Simulation summary

When monoclinic CdSSn₅Te₅ (Cm) is calculated with BEEF-vdW (remark: doubtful: the gap is so narrow that the bands may be inverted), the hole effective mass (harmonic mean over directions) is 0.154 m₀.

We ran HISS+SOC on monoclinic GeK₂MgS₄ (C2) (remark: doubtful) and found that its hole effective mass (harmonic mean over directions) is 1.059 m₀.

We ran r2SCAN on orthorhombic PbSe₆SrZr₂ (Pmn2₁) and found that its hole effective mass (harmonic mean over directions) is 0.499 m₀.

When monoclinic S₄TeZr (C2/m) is calculated with GLLB-SC, the hole effective mass (harmonic mean over directions) is 0.367 m₀.